[r²SCAN molecular dynamics] free-standing single-layer graphene, one impact of a neutral 25 eV F atom, incident along the normal, aimed at a point 0.1 Å from the highest C atom, on a line that passes 0.10 Å from C at the top and 1.36 Å from C at the top, slab at 0 K (remark: not checked against measurements; one trajectory, not a mean): energy along the normal that the reflected F lacks to escape = 0.81 eV, lateral kinetic energy of the reflected F (as it comes clear) = 0.07 eV
[rev-vdW-DF2] solid Pd(C11H11N2)(acac) (C11H11N2 has SMILES Cc1cc(C)c(-c2ccccn2)[n-]1), molecular crystal in the P21/c structure, primitive cell of 8 formula units: mean Pd-O bond length = 2.002 Å, mean Pd-N bond length = 2.005 Å, shortest intermolecular C-H contact = 2.60 Å, shortest intermolecular H-H contact = 2.05 Å, shortest intermolecular N-H contact = 2.62 Å, shortest intermolecular Pd-Pd contact = 3.46 Å
[DFT-r2SCAN] F-43m phase of SiGe with Mn-for-Si substitution at 6.25% of the Si positions (doping level 1.5×10²¹ cm⁻³), non-SOC calculation, ordered alloy host at its undoped r2SCAN lattice constants, periodic neutral impurity array (remark: not checked against measurements; its carriers are neither clearly free nor bound; the valence band edge is ill-defined): shift on doping of the lowest level into which the valence band edge splits (majority spin) = -0.606 eV, spectral weight of the lowest level into which the valence band edge splits (majority spin) = 39 %, shift on doping of the second-lowest level into which the valence band edge splits (majority spin) = 0.782 eV, spectral weight of the second-lowest level into which the valence band edge splits (majority spin) = 55 %
[r²SCAN+rVV10//rev-vdW-DF2] Al(N(CH3)2)2(Cp)(a) → Al(N(CH3)2)(Cp)(a) + N(CH3)2(a) on aluminum-terminated NiAl(100) (remark: the same calculation in rev-vdW-DF2 missed its lab check; an adsorbate's ring lies on the surface, and has nearly left its metal): activation barrier from the adsorbed reactant = 0.87 eV
[PBEsol on r²SCAN+rVV10 geometries] short-circuited W(110)/ZrO2(001)/W(110) capacitor with a polar Pca2_1 film, 8 cation planes thick, bcc W strained to fit the film, abrupt single-domain model, polarization counted from cubic fluorite, with 1/2 O removed and 1/2 N added for each outermost cation at its top interface, polarized away from the top interface (remark: not checked against measurements; includes any change in the interface's reconstruction): energy change from the stoichiometric interface (relative to O2 and N2 at 0 K, uncorrected) = 1.79 eV per O replaced
[r²SCAN+rVV10 with HSE06 band edges] Mg3CdTe4 in P-43m, interstitial C, an ordered alloy, with the pure elements as reservoirs (remark: a lower state may be missing; not checked against measurements): formation energy with Fermi level in mid gap = 5.16 eV, most stable charge with Fermi level in mid gap = 0.00 e
[RPBE on rescaled r²SCAN geometries] Al2Sc in Fd-3m (remark: not checked against measurements): bulk ballistic conductance per area at 300 K (along [011]) = 0.533 ×10¹⁵ S/m²
[transition-state theory on rev-vdW-DF2//r²SCAN+rVV10] hydroxylated hexagonal La2O3(0001), with 10.0 OH per nm², reaction O-H* + O-ZrCl3* → (O)2ZrCl2* + HCl (later ligand exchange; following O-H* + ZrCl4 → O-ZrCl3* + HCl; the grafted Zr is bonded to one O and two OH of the surface), 1.20 nm² cell (remark: r2SCAN+rVV10 missed its lab check on barriers; a lower path may exist; may be largely strain; other bonds change too; the products lie above the transition state): log10 of the rate constant of crossing the barrier in s⁻¹ (100 °C) = -8.1, log10 of the rate constant of crossing the barrier in s⁻¹ (200 °C) = -3.6, log10 of the rate constant of crossing the barrier in s⁻¹ (300 °C) = -0.6, log10 of the rate constant of crossing the barrier in s⁻¹ (400 °C) = 1.6
[DFT-HSE06] 3C-SiC in F-43m, interstitial Au (remark: a lower state may be missing; the guest may have taken a host atom's site; this method missed its lab check on levels): emission width at 300 K (electron capture at charge +2) = 0.37 eV
[rev-vdW-DF2] individual tin atom adsorbed on TiN(111) with a full oxygen adlayer continuing the nitrogen sublattice (remark: the same calculation in r2SCAN+rVV10 missed its lab check on metal adatoms; an idealized termination): adsorption energy from the free atom (negative if bound) = -3.133 eV
[r²SCAN+rVV10//rev-vdW-DF2] atomic F adsorbate on Al-terminated Al3Ta(110) with a preadsorbed F density of 8.6 per nm², A = 1.4 nm² (remark: the same calculation in rev-vdW-DF2 missed its lab check on clean surfaces; the surface itself rearranges): adsorption energy (negative if bound) = -5.56 eV, change in adsorption energy from the clean surface (positive if weaker) = -0.14 eV
[DD-r²SCAN] wurtzite GaN in P63mc, Li on Ga's site next to Zn on Ga's site, net spin 1 μB at charge 0 and 2 μB at charge -1, in a metastable form at charge -1 (remark: from an extrapolated curve; such values missed their lab check): relaxation energy (charge -1, from the geometry of charge 0) = 1.07 eV, Huang Rhys factor (charge -1, from the geometry of charge 0) = 34
[HSE06 on r²SCAN geometries] a-InGaZnO (In:Ga:Zn = 1:2:1), O atom (bonded to 2 In and 2 Ga; 3.50 Å from the defect) at an O vacancy holding two H (charge 0; as two H on metals; the missing O was bonded to 2 In, 1 Ga and 1 Zn; nearest metals Zn at 2.1 Å, In at 2.2 Å, Ga at 2.3 Å, In at 2.4 Å and In at 3.3 Å) (remark: such values missed their lab check; a learned potential made the glass): quadrupole coupling C_Q of ¹⁷O = 2.32 MHz
[DFT-r2SCAN] Ga vacancy near the Al2O3/In0.5Ga0.5As(110) interface, 5.0 Å into the In0.5Ga0.5As from interface 1, the upper (110) face of In0.5Ga0.5As against Al2O3, at a site bonded to 4 As, Fermi level at the VBM of In0.5Ga0.5As, against α-Ga (remark: one site in one model; includes a wider rearrangement of the stack; not converged with the cell's size; not checked against measurements): formation energy (charge -3) = 3.32 eV
[DFT-PBEsol] SiO2(101) (α-cristobalite, 4.9 single silanols/nm²), band of the symmetric C-H stretch of CH2 bonded to two C (mixed with the C-H stretch of CH2 bonded to two C; the lower in wavenumber of 2 such; one mode per cell) at the reacting site after the step O-H* + Ir(EtCp)(cod) → O-Ir(cod)* + EtCpH (cod = 1,5-cyclooctadiene), simulation cell of 1.6 nm² (remark: not checked against measurements; another conformer than in r2SCAN+rVV10; the product may have lower forms; rough, from few k-points): infrared intensity (per cell, summed over both in-plane directions) = 13 km/mol
[optB88-vdW//rev-vdW-DF2] reaction Ru(chd)(CO)3* → Ru(cyclo[CH2CHCHCHCHCH])(CO)3* + H* on Al-terminated RuAl(100) precovered with 14.9 Al per nm², 1.61 nm² cell, chd: 1,3-cyclohexadiene (remark: the same calculation in rev-vdW-DF2 missed its lab check on clean surfaces' barriers; the layer is metastable; it binds differently on the clean surface): energy of the transition state less that on the clean surface, both relative to the gas = 1.10 eV
[DFT-PBEsol] P21/c HfO2 with 6.25% of the cations replaced by La and 3.12% by W, 0 GPa, Hf29La2WO64 quasirandom supercell, single configuration (remark: not checked against measurements): mean optical permittivity = 5.04
[HSE06 on r²SCAN geometries] aluminum arsenide (AlAs) in F-43m, As on Al's site at the As core of the 90° Shockley partial, Burgers vector 1/6⟨112⟩, line along ⟨110⟩, glide plane (111), core structure: glide set, with the double-period reconstruction, one defect per 16.1 Å of line (remark: the same calculation in r2SCAN missed its lab check in Si): binding energy to the dislocation (positive if they attract, Fermi level at mid-gap, charge 0 at the core and +1 in the bulk) = 0.94 eV, binding energy to the dislocation (positive if they attract, charge 0) = 1.02 eV
[DFT-HSE06] corundum (alumina), Pt_Al center, charge -1, spin 1, about C3 symmetry, nucleus: Al with 6 O at 1.89 to 1.95 Å, 2.71 Å from the atom with the most spin (remark: the isotropic part lacks core polarization): principal ²⁷Al hyperfine value (smallest in size) = -1.95 MHz, principal ²⁷Al hyperfine value (middle in size) = -3.94 MHz, principal ²⁷Al hyperfine value (largest in size) = -3.94 MHz
[rev-vdW-DF2] the reaction Ni(CH2CHCH2)2* → Ni(CH2CHCH2)* + CH2CHCH2* on Ni/Si-terminated NiSi(111) precovered with 7.8 Ni per nm², 1.16 nm² cell (remark: this method missed its lab check on clean surfaces' barriers; the barrier may be far too high, as the path may not begin at the reactant's lowest pose): energy of the transition state relative to the gas-phase reactant = -3.50 eV
[DFT-PBEsol] hydroxylated m-HfO2(001) with 7.6 bridging OH/nm², band of the bend of OH bonded to two Hf (the highest in wavenumber of 3 such; one mode per cell) at the reacting site after the step O-H* + O-MoO2Cl* → (O)2MoO2* + HCl (earlier: MoO2Cl2 binds at O-H and loses Cl as HCl), simulation cell of 1.1 nm² (remark: not checked against measurements; the product may have lower forms): infrared intensity (per cell, field normal to the surface) = 0.0 km/mol
[harmonic transition-state theory on optB88-vdW//rev-vdW-DF2] Rh(COD)(Cp)(ads) → Rh(cyclo[CH2CH2CHCHCH2CHCHCH])(Cp)(ads) + H(ads) on Rh(211), cod: 1,5-cyclooctadiene (remark: the same calculation in rev-vdW-DF2 missed its lab check on barriers; an adsorbate's ring lies on the surface, and has nearly left its metal): log10 of the forward rate constant in s⁻¹ (200 °C) = 8.8, log10 of the forward rate constant in s⁻¹ (300 °C) = 9.5, log10 of the forward rate constant in s⁻¹ (400 °C) = 10.1, log10 of the backward rate constant in s⁻¹ (300 °C, per site at unit coverages) = -1.9
[r²SCAN+rVV10] hydroxylated anatase TiO2(001) surface (4.7 terminal OH/nm²), surface Ti atom (bonded to 5 O, and to N of the adsorbate; 1.6 Å below the adsorbate-free surface's top heavy atom) beside intact adsorbed NH3, θ = 0.78 nm⁻² (remark: the real surface's full reconstruction is left out; at best metastable, as a reacted form is lower): shortest bond length Ti-O = 1.82 Å, longest bond length Ti-O = 2.01 Å, bond length Ti-N (to the adsorbate) = 2.27 Å
[DFT-r2SCAN] GaAl3P4 in P-43m, Zn on Ga's site, an ordered alloy (remark: this charge state isn't settled): distance from the Zn atom to its nearest neighbour, P (charge 0) = 2.33 Å, displacement of the Zn atom from the lattice site (charge 0) = 0.15 Å